{"formula": "NaCuSe", "sg": "No. 67", "xc": "PBEsol", "effective mass of electrons [m_0]": 0.39}